First-principles data

We ran r2SCAN on Mn8Si (No. 139) and found that its lattice constant a is 7.392 Å, its lattice constant c is 3.483 Å, its density is 8.159 g/cm³, its mean distance to the nearest neighbour is 2.380 Å and its mean distance from Si to its 12 nearest neighbours is 2.512 Å. When In3Al2As5 (No. 12) is calculated with r2SCAN, the lattice constant a is 13.02 Å, the lattice constant b is 3.881 Å, the lattice constant c is 9.655 Å, the density is 6.090 g/cm³, the mean distance to the nearest neighbour is 2.692 Å and the β of the conventional cell is 120.2 °. When Ga6As5Sb (No. 6) is calculated with HSE06, the lattice constant a is 7.057 Å, the lattice constant b is 4.073 Å and the lattice constant c is 9.977 Å. We ran r2SCAN on Pb substituting for Zr (next to 6 N) in HfZr3CN3 (P4mm) (1 in 12) and found that its lattice constant a is 3.283 Å, its lattice constant c is 9.298 Å, its mean distance from the doped site to its 6 nearest neighbours is 2.460 Å and its change in volume per atom is 2.754 %.